Q: What does r2SCAN-D4//ωB97X-D3(BJ) give for the gas-phase electron-impact dissociative ionization ReO2Cl + e⁻ → Cl⁺ + ReO2 + 2e⁻ (remark: not checked against measurements)?
A: The thermochemical threshold energy at 0 K is 17.83 eV.

Q: What does DD-PBE0 on HSE06 geometries give for an O vacancy (VO) in beta-gallium oxide [C2/m, no. 12] (charge +1, spin 1/2, on the O site with 3 Ga at a mean 1.91 Å, about Cs symmetry, nucleus: Ga with 5 O at 1.90 to 2.03 Å, 3.49 Å from the atom with the most spin, mean of 2 alike) (remark: this charge is never the stable one; the isotropic part lacks core polarization)?
A: The isotropic ⁶⁹Ga hyperfine coupling a is 85.6 MHz and the axial ⁶⁹Ga hyperfine coupling b (A∥ = a + 2b) is 7.48 MHz.

Task: estimate the HSE06 + Boltzmann transport with a constant relaxation time result for AgCl3Cs [I4/mmm, no. 139] (geometry optimized at the r²SCAN level) (remark: the same calculation in r2SCAN missed its lab check on Hall coefficients for a constant mean free path; without dispersion, so weakly bound layers or chains may lie too far apart; the mean Hall coefficient's sign depends on the scattering that is assumed; so anisotropic that a polycrystal's value can lie far from the mean).
Answer: ordinary weak-field Hall coefficient at 295 K (negative if electron-like) (field along a) 35.2 ×10⁻¹⁰ m³/C, ordinary weak-field Hall coefficient at 295 K (negative if electron-like) (field along c) -45.2 ×10⁻¹⁰ m³/C and ordinary weak-field Hall coefficient at 295 K (negative if electron-like) (averaged over directions) 8.41 ×10⁻¹⁰ m³/C

Task: estimate the r2SCAN + Landauer transport result for the fluorite CoSi2 Σ11 (113)[1-10] symmetric tilt boundary with Mn replacing Si (1.07 solutes per nm² of boundary) (remark: this method missed its lab check on pure metals' clean boundaries; what a magnetic solute adds depends strongly on the functional; may not be converged).
Answer: specific resistance added to the clean boundary's -0.37 fΩ m², specific resistance 1.62 fΩ m², mean electron reflection probability 56.5 % and Landauer conductance per area 0.3491 ×10¹⁵ S/m²

Q: What does HSE06 on r2SCAN geometries give for an O atom (neighbours Ga at 1.87 Å (which has 4 O), Ga at 1.91 Å (4 O), Ga at 2.07 Å (5 O); H at 2.00 Å; 2.0 Å from the defect) at interstitial H (charge 0; as H on metal; nearest metals Ga at 2.0 Å, Ga at 2.1 Å, Ga at 2.3 Å, Ga at 2.5 Å and Ga at 3.0 Å) in amorphous ternary oxide containing gallium and zinc in a mole ratio of 5 to 1 (remark: a learned potential made the glass; this form is never the stable one in HSE06)?
A: The net s spin on the atom (in its PAW sphere) is 0.008 electrons and the net p spin on the atom (in its PAW sphere) is 0.139 electrons.

Task: estimate the PBEsol ΔSCF on r2SCAN+rVV10 geometries result for a C atom (in a molecule with no bond to the surface; bonded to 3 H and Si; one of 3 alike) of intact adsorbed SiMe3(NMe2) on α-cristobalite SiO2(101) surface with 4.9 single silanol groups per nm² (coverage 0.61 × 10¹⁴ cm⁻²) (remark: its lab check passed, but had no case like this).
Answer: core-level C 1s binding energy (from the vacuum level of the adsorbate-free surface, calibrated to one measured line) 289.68 eV

Q: What does ωB97M-V//ωB97X-D3(BJ) give for gaseous GaH2(NHtBu) (name: (tert-butylamido)dihydridogallium) (remark: not checked against measurements)?
A: The adiabatic ionization energy is 8.12 eV.

Task: estimate the harmonic transition-state theory on rev-vdW-DF2 result for the Ir(111) surface reaction step IrCl(CO)3(s) + Zn(C2H5)(s) → Zn(C2H5)Cl(s) + Ir(CO)3(s), with (s) denoting an adsorbed surface species (remark: this method missed its lab check on barriers; no saddle, and the path may rise further).
Answer: log10 of the forward rate constant in s⁻¹ (200 °C, per site at unit coverages) 12.4, log10 of the forward rate constant in s⁻¹ (300 °C, per site at unit coverages) 12.5 and log10 of the forward rate constant in s⁻¹ (400 °C, per site at unit coverages) 12.6

Q: What does RPBE on r2SCAN+rVV10 geometries give for individual In atom on substrate-free graphene with an isolated C monovacancy (remark: not checked against measurements)?
A: The barrier to pass through the sheet from where it lands is 4.60 eV.

Task: estimate the r2SCAN with HSE06 band edges result for interstitial Pd in monoclinic ZrO2 [P21/c] (remark: a lower state may be missing).
Answer: zero phonon line (hole capture at charge 0) 2.98 eV, relaxation energy (hole capture at charge 0) 1.38 eV, mean phonon energy (hole capture at charge 0) 40 meV, classical barrier to nonradiative capture (hole capture at charge 0) 0.47 eV and emission width at 300 K (hole capture at charge 0) 0.69 eV

Q: What does PBEsol on HSE06 geometries give for a substitutional F impurity at the O site next to H at an interstitial site (F(O)–H(i)) in m-hafnium oxide (charge +1, spin 1/2, on the O site with 3 Hf at a mean 2.08 Å, about C1 symmetry, nucleus: Hf with 7 O at 2.10 to 2.23 Å and 1 H at 2.34 Å, with the most spin) (remark: this charge is never the stable one)?
A: The net spin on the atom (in its Voronoi cell) is 0.234 electrons.

Q: What does HSE06 + one-dimensional multiphonon theory give for a Si vacancy (VSi) in zinc-blende GeSi [F-43m, no. 216] (ordered alloy, total magnetic moment 1 μB for q = +1 and 0 μB for q = 0) (remark: the spin is unsure; a lower electronic state was found; near or past the s-wave limit, so it only shows fast capture; such values missed their lab check badly, and real capture can be far faster)?
A: The direct multiphonon capture cross-section at 300 K (hole capture at charge 0) is 3.1e-14 cm², the direct multiphonon capture cross-section at 150 K (hole capture at charge 0) is 3.1e-14 cm², the direct multiphonon capture cross-section at 450 K (hole capture at charge 0) is 2.7e-14 cm², the direct multiphonon capture coefficient at 300 K (hole capture at charge 0) is 5.4e-07 cm³/s and the activation energy of the capture cross-section near 300 K (hole capture at charge 0) is -0.01 eV.